First-principles data

compound & space group & case & theory & remark & result \\
\hline
Be₂GeSiP₄ & I4̄ & As atom occupying a Si lattice site (As_Si) & DD-RSH-CAM & - & transition level above valence band (+1/0) 1.53 eV; transition level below conduction band (+1/0) 0.15 eV \\
Ru₃Al₂Si₃ & P1̄ & vanadium atom occupying a Ru lattice site, 2i Wyckoff site with reduced coordinates (0.04, 0.29, 0.42) & r2SCAN with HSE06 band edges & further charges may be stable & unpaired electrons (charge -2) 1; unpaired electrons (charge -3) 0.00 \\
Nb3TeI3Cl4 & P3m1 & - & r2SCAN+rVV10 & - & nearest neighbours (Nb–Cl) 2.44 Å; nearest neighbours (Nb–Te) 2.69 Å; nearest neighbours (Nb–I) 2.86 Å \\
(010) MgNi₂Sn₂ surface & Pmmn & MgNi₂Sn₂-terminated, with MgNi₂Sn₂ beneath & DFT-r2SCAN & - & outer atoms move out from slab middle (Mg) 0.04 Å \\